First-principles data

| compound | space group | case | method | result |
|---|---|---|---|---|
| monoclinic Rb₃(SH)₂(SeH) | P2₁/c | - | r2SCAN+rVV10 | net magnetic moment μ 0.00 Bohr magnetons per atom |
| cubic YCu₇O₁₂ | Im-3 | (100) slab | r²SCAN | specific surface energy 1.57 J m⁻² |